Computed values

Q: What does DD-PBE0 on HSE06 geometries give for a pair made of Nb replacing Hf and Al replacing Hf (NbHf–AlHf) in monoclinic hafnium oxide (charge -1, spin 1/2, about C1 symmetry, nucleus: Hf with 7 O at 2.04 to 2.26 Å, 3.47 Å from the atom with the most spin) (remark: hardly checked against measurements for such a metal; the isotropic part lacks core polarization)?
A: The Hf-177 isotropic HFCC is 6.10 MHz and the ¹⁷⁷Hf anisotropic hyperfine parameter b (A∥ = a + 2b) is -0.16 MHz.